Formula & Space group & System & Method & Remark & Result \\
\hline
In2GaP3 & Pmn21 & Si substituting for Ga, 1 in 4 & HSE06 & - & theoretical largest gap near EF 1.172 eV; theoretical ε(lowest unoccupied) − ε(highest occupied) 0.000 eV \\
AgIn2AsSe2 & I-4m2 & (100) surface, 8.5 Å film & r²SCAN & - & specific surface energy 0.45 J m⁻² \\
Pt-Al compound Pt2Al3 & P-3m1 & Zr at the Al position (Zr_Al) (6-fold site), 1 in every 18 substituted & PET-OMAD-S (machine-learned potential) & - & substitution energy E_sub 0.85 eV \\
Y-Hf-Ir compound Y2HfIr3 & P4/mmm & Ag at the Ir position (Ag_Ir) (12-fold site), 1 in every 27 substituted & PBEsol & doubtful & DOS within ~0.4 eV of EF 0.487 states/eV per atom \\
Ca-Au-In compound CaAuIn2 & Cmcm & (001) facet, film 11.3 angstroms in thickness & HSE06 & - & DOS within ~0.2 eV of EF 0.534 states/eV per atom \\
Hf-Fe compound Hf3Fe & Cmcm & - & SevenNet-0 (machine-learned potential) & - & formation enthalpy -0.19 eV per atom \\
CuSbSe & Pnma & - & PBEsol & - & volume 24.2 Å³ per atom \\
zirconium iron antimonide (Zr6FeSb2) & P31m & Ta at the Zr position (Ta_Zr) (14-fold site), 1 in every 18 substituted & r²SCAN & - & substitution energy E_sub 0.42 eV \\
calcium manganese bismuth oxide (Ca2MnBiO6) & C2/m & (010) facet, film 8.3 angstroms in thickness & HSE06 & not the ground state & magnetic moment per atom 0.27 μB/atom \\
Fe13Ga3 & Amm2 & Ge substituting for Ga (next to 12 Fe and 2 Ga), 1 in 6 & r²SCAN & - & a-axis length 8.176 angstrom; unit-cell edge length b 5.718 angstrom; lattice parameter c 8.293 angstrom; avg. dopant–NN distance (14 neighbors) 2.694 angstrom; per-atom volume change ΔV/V0 -0.132 % \\
magnesium cadmium selenide (MgCd4Se5) & Cm & (010) facet, film 4.3 angstroms in thickness & PBEsol & - & ionization potential (IP) 5.86 eV \\
luzonite (Cu3AsS4) & - & Au at the As position (Au_As), 1 in every 4 substituted & PBEsol & - & DOS within ~0.4 eV of EF 0.413 states/eV per atom \\
Mn-Ga-Al compound Mn3Ga2Al2 & - & (100)-oriented slab, ~8 Å thick, indexed on the ordered crystal's axes & PBEsol & - & work function Φ 4.39 eV \\
Mg7YZn5 & C2 & Ga substituting for Zn (12-fold site), 1 in 10 & LDA & - & DOS within ~0.4 eV of EF 0.318 states/eV per atom \\
La-Pt-Cd compound La3Pt4Cd4 & Immm & - & BEEF-vdW & doubtful: it includes the strain energy of another functional's geometry & formation enthalpy -0.77 eV per atom \\
CrBO4 & I-4 & neutral Cr monovacancy (V_Cr), cell size N_atoms = 30 & PBEsol & - & net magnetic moment of the simulation cell (spin only) 3 Bohr magnetons; largest single-site spin moment (m_max) 0.747 Bohr magnetons \\
La-Pt-Ni-Sn compound La3Pt2NiSn3 & - & (10-10)-oriented slab, about 13 Å thick, orientation given in the ordered crystal's axes, with yttrium in place of the outermost lanthanum & r²SCAN & - & work function Φ 3.37 eV \\
V-W-Rh compound VWRh6 & P-6m2 & - & r²SCAN & - & DOS within ~0.4 eV of EF 0.672 states/eV per atom \\
Mo-Cr compound MoCr2 & P63/mmc & neutral Cr monovacancy (V_Cr) (12-fold site), cell size N_atoms = 36 & r²SCAN & - & DOS within ~0.4 eV of EF 1.224 states/eV per atom \\
Hf2NbWC4 & P-1 & - & rev-vdW-DF2 & - & DOS within ~0.4 eV of EF 0.316 states/eV per atom \\
cesium magnesium tin telluride (Cs2MgSnTe4) & I-42m & (100) facet, film 9.0 angstroms in thickness & PBEsol & - & conduction band minimum below the vacuum level 3.81 eV \\
cadmium zinc sulfide (Cd5Zn3S8) & P3m1 & - & HSE06 & - & theoretical largest gap near EF 2.267 eV; theoretical ε(lowest unoccupied) − ε(highest occupied) 2.267 eV \\
francium thallium bromide (Fr4TlBr5) & I4 & - & PBEsol & - & G_VRH 5.20 GPa; modulus of elasticity (Hill average) 13.68 GPa; elastic constant C11 26.91 GPa; elastic constant C12 7.49 GPa; elastic constant C13 4.04 GPa \\
Ga6Al2P4SbAs3 & Cm & - & r²SCAN & - & volume 22.2 Å³ per atom \\